First-principles data

[DFT-PBEsol] c-Na3PSe4: V/N = 23.6 A^3/atom